Calculated properties

## Rh8CoNi (space group P2/m)
PBEsol results
mixing energy relative to Rh<sub>4</sub>Co and Rh<sub>4</sub>Ni in the R-3m structure: -0.487 meV per atom
ν (Hill average): 0.258
v<sub>L</sub> (polycrystal): 6.406 km s⁻¹
polycrystalline transverse sound velocity: 3.661 km s⁻¹
Debye temperature Θ<sub>D</sub> from the average sound velocity: 515.0 K